DFT results

crystal & symmetry & case & functional & remark & result \\
\hline
Br$_{6}$Na$_{2}$Th & P-31m, trigonal & - & SCAN & - & hole effective mass m$_{h}$* harmonically averaged over directions 1.349 m₀ \\
Pb$_{3}$STe$_{3}$Zn & R3m, rhombohedral & - & GGA-PBEsol & - & Voigt–Reuss–Hill shear modulus 13.15 GPa; Young's modulus (Voigt–Reuss–Hill average) 36.40 GPa; elastic constant C$_{11}$ 66.17 GPa; elastic constant C$_{12}$ 47.80 GPa; elastic constant C$_{13}$ 41.72 GPa; elastic constant C$_{33}$ 74.29 GPa \\
Al$_{5}$As$_{4}$Ga$_{2}$Sb$_{3}$ & R3m, rhombohedral & - & r²SCAN & without LO-TO splitting & maximum zone-center phonon frequency (no LO-TO splitting) 376 cm⁻¹ \\
chalcopyrite BeSiN2 & I-42d & at 2.5 GPa & r²SCAN & without LO-TO splitting & maximum zone-center phonon frequency (no LO-TO splitting) 912 cm⁻¹ \\
Ba3BeN2O & P4/mmm & - & MACE-MPA-0 (machine-learned potential) & - & ΔH$_{f}$ -1.24 eV atom⁻¹ \\
rock-salt ZrC & Fm-3m & - & WC & - & N(E) within ~0.4 eV of E$_{F}$ 0.159 states/eV per atom \\
c-boron nitride & - & +1.5% shear strain between [110] and [001] & GGA-PBEsol & - & E(ε) − E(0) 1.880 meV/atom; shearing stress 6.842 GPa \\
BiF$_{6}$Ga & R-3, rhombohedral & - & DD-r2SCANH+SOC & - & calculated band gap E$_{g}$ 8.00 eV \\
Au$_{4}$Cu & I4/mmm, tetragonal & - & DFT-LDA & - & N(E) within ~0.2 eV of E$_{F}$ 0.266 states/eV per atom \\
K$_{2}$S$_{2}$SbScTe$_{2}$ & P2/m, monoclinic & - & r²SCAN & - & D$_{calc}$ 3.914 g/cm3; mean nearest-neighbor separation 2.910 Å; cell length a 7.260 Å; unit-cell parameter b 4.201 Å; c-axis lattice parameter 8.250 Å; ∠(a, c) of the conventional cell 107.9 deg \\
Hg3ZnSe2Te2 & R3m & - & r²SCAN & without LO-TO splitting & maximum zone-center phonon frequency (no LO-TO splitting) 182 cm⁻¹ \\
Co$_{2}$CuIn$_{6}$Pd$_{3}$ & R-3, rhombohedral & - & GGA-PBEsol & - & ΔH$_{f}$ -0.09 eV atom⁻¹ \\